Calculations on a neutral Si-site vacancy in ordered Ge0.5Si0.5O2 (I-4) (30-atom cell, from the pure elements) with PBEsol yield a defect formation energy of 12.08 eV.

With PBEsol, we obtain for a neutral H interstitial in C15 HfZn2 (Fd-3m) (24-atom cell, Zn-rich) (remark: doubtful: it includes the strain energy of another functional's geometry) a defect formation energy of -0.50 eV.

With PBE0, we obtain for BaPbTi2O6 (I4mm) a calculated widest gap near the Fermi level of 3.941 eV and a calculated gap between filled and empty levels of 3.941 eV.

With HSE06@PBE, we obtain for Zn3SSeTe (P3m1) (under +0.75% of biaxial strain in the (0001) plane (on the ordered crystal's own axes)) a calculated widest gap near the Fermi level of 1.134 eV and a calculated gap between filled and empty levels of 1.134 eV.

Experimentally, Bi (phase not stated) has a mean surface energy of 0.55 J/m² (523 K). With r2SCAN+rVV10, we obtain for the (11-20) surface of rhombohedral Bi (R-3m) (6.9 Å film) (remark: doubtful: it includes the strain energy of another functional's geometry) a surface energy of 0.55 J/m2.

Calculations on MgZn3O4 (Pm-3m) with PBE yield a highest zone-centre vibration of the computed cell of 455.9 cm⁻¹ and an energy of mixing from MgO and ZnO in the Fm-3m structure of -4.057 meV/atom.

Calculations on half-Heusler SnAuSc(110) (16.1 Å film) with HSE06 yield a work function of 4.06 eV.

Calculations on a neutral K vacancy in KMgAs (P4/nmm) (24-atom cell) with PBE yield a calculated widest gap near the Fermi level of 1.226 eV and a calculated gap between filled and empty levels of 0.000 eV.

With PBE, we obtain for the (110) surface of SnGe (F-43m) (8.6 Å film, hydrogen-capped) an ionization energy of 4.60 eV.

Measurements on Fe (Im-3m) find a saturation moment per atom of 2.22 μB (ground state). Calculations on bcc Fe (Im-3m) with RPBE yield a net moment of 2.18 μB/atom.

With BLYP, we obtain for Ga2AlIn3Cu6O12 (P-31m) (remark: doubtful) a hole mass (harmonic mean over directions) of 3.596 m_e.

With PBEsol, we obtain for Al4CuAu(100) (I422) (12.3 Å film) a surface energy of 1.32 J/m2.

Calculations on a neutral Zr-on-Ti antisite (site 1 of 2) in Zr2Ti3N5 (R-3m) (40-atom cell) with r2SCAN yield a density of states within about 0.4 eV of the Fermi level of 0.366 states/eV per atom.

In experiments on unstrained BaSe (Fm-3m), the band gap is 3.7 eV. With PBE, we obtain for BaSe (I4/mmm) (under -0.75% of biaxial strain in the (001) plane) a calculated widest gap near the Fermi level of 1.830 eV and a calculated gap between filled and empty levels of 1.830 eV.

Experimentally, AlN (P63mc) has an ionisation energy of 9.5 eV (air-exposed epitaxial film, unchanged after sputter and anneal, synchrotron ARUPS). Calculations on aluminium nitride(110) (F-43m) (18.5 Å film) with PBE+D3(BJ) yield an ionization energy of 5.55 eV.

Calculations on a (110) slab of aluminium arsenide (about 10 Å thick, with Sb for the outermost As) with PBEsol yield an electron affinity of 4.55 eV.

Calculations on SnSi2Ge (Fmm2) with PBE yield a shear modulus (Hill average) of 32.38 GPa, a Young's modulus (Hill average) of 81.64 GPa, a Poisson's ratio (Hill average) of 0.261, a Vickers hardness (empirical estimate) of 4.890 GPa, a longitudinal speed of sound in a polycrystal of 5.062 km/s and a transverse speed of sound in a polycrystal of 2.881 km/s.

With PBEsol, we obtain for TiZrHfGeO8 (P2) a volume of 12.5 Å³/atom.

With PBEsol, we obtain for a neutral Si-site vacancy (site 2 of 2) in ordered Ge0.25Si0.75O2 (Cmmm) (24-atom cell, from the pure elements) a defect formation energy of 14.11 eV.

Calculations on ordered KCl0.8Br0.2 (R-3m) with PET-OMat-S+D3(BJ) (machine-learned potential) yield a volume of 31.7 Å³/atom.

Calculations on a neutral Ru-site vacancy in AlRu2Ti (P4/mmm) (32-atom cell, from the pure elements) with r2SCAN yield a defect formation energy of 2.52 eV.

Calculations on NbTaY2O8 (P2) with PBE yield a volume of 12.5 Å³/atom.

With PBEsol, we obtain for an Au substitutional on Ir in IrCr3 (Pm-3n) (25% Au) (remark: doubtful) a density of states within about 0.4 eV of the Fermi level of 1.385 states/eV per atom.

With LDA, we obtain for Co2PBr(11-20) (P-6m2) (9.6 Å film) (remark: doubtful: it includes the strain energy of another functional's geometry) a surface energy of 0.88 J/m2.